Computed values

| crystal | case | functional | distance from Mo to O (the 7th nearest O) [Å] | stretching force constant between Mo and O (the 7th nearest O) [eV/Å²] |
|---|---|---|---|---|
| m-hafnium oxide | Mo replacing Hf, charge state +2 | HSE06 hybrid DFT | 2.27 | -3.6 |